Calculated properties

WC predicts that Sc2InN3 in P-3m1 has a mean electron mass of 0.51 m_e.
PBEsol predicts that Li2CuTeS3I in Cm (+1% biaxial strain in the (010) plane) has a mean electron mass of 0.38 m_e.
PBEsol gives a sheet of In8Te2Se5S (+3% uniaxial strain in its plane, at right angles to a shortest lattice vector) a mean electron mass of 0.17 m_e.
LAK gives Au3PS4 in Pmn21 (on the lattice of Ag3PS4) a mean electron mass of 0.48 m_e.
PBE+D3(BJ) gives AlCl3 in C2/m (+1.2% biaxial strain in the (001) plane) a mean electron mass of 1.18 m_e.
PBEsol gives Zr3Si3N8 in P-6 a mean electron mass of 0.47 m_e.
PBEsol gives Cd3Zn3S5Se in P3m1 (+3% uniaxial strain along [11-20], other dimensions held) a mean electron mass of 0.12 m_e.
GLLB-SC predicts that a two-dimensional structure of SnPtS2Se2 (+2% uniaxial strain in its plane, at right angles to a shortest lattice vector, other dimensions held) has a mean electron mass of 0.50 m_e.
PBE gives monoclinic ZrO2 in P2_1/c a mean electron mass of 1.68 m_e.
r2SCAN gives BaSnTi2O6 in Pmm2 (remark: doubtful) a mean electron mass of 1.32 m_e.
rev-vdW-DF2 predicts that AlB3N4 in P-6m2 (at 2 GPa) has a mean electron mass of 0.58 m_e.
r2SCAN predicts that delafossite CuAlO2 in R-3m has a mean electron mass of 0.71 m_e.
PBE gives 3R-MoSSe (+2% biaxial strain in the (0001) plane) (remark: doubtful) a mean electron mass of 0.71 m_e.
PBE gives ScLaAl2O6 in P-3m1 a mean electron mass of 0.41 m_e.
PBE predicts that B2NP in Cm (-0.75% biaxial strain in the (001) plane) has a mean electron mass of 0.47 m_e.
PBEsol gives Ga5P2As3 in R3m (-4.5% biaxial strain in the (0001) plane) a mean electron mass of 0.33 m_e.